An O atom (bonded to 2 In and 1 Ga; 3.57 Å from the defect) at an O vacancy holding two H (charge +2; as one H on metal and a hydroxyl; the missing O was bonded to 2 In and 1 Ga; nearest metals Ga at 1.9 Å, In at 2.0 Å, In at 2.3 Å, Ga at 3.3 Å and Zn at 3.6 Å) in amorphous InGaZnO4 quenched at 3 K/ps was studied in LAK on r²SCAN geometries (remark: such values missed their lab check; a learned potential made the glass), where its quadrupole coupling C_Q of ¹⁷O equals 3.80 MHz. Within HSE06 on r²SCAN geometries, an O atom (bonded to 4 Zn; 3.54 Å from the defect) at an O vacancy holding two H (charge +2; as one H on metal and a hydroxyl; the missing O was bonded to 2 Ga and 1 Zn; nearest metals Ga at 1.4 Å, Zn at 1.9 Å, Ga at 2.3 Å, Zn at 3.6 Å and Zn at 3.6 Å) in amorphous Ga-Zn mixed oxide with a molar Ga-to-Zn ratio of 1:5 (remark: such values missed their lab check; a learned potential made the glass; includes a lasting rearrangement of the glass; the sign means little, as η is near 1) is found to have a quadrupole coupling C_Q of ¹⁷O of -2.37 MHz.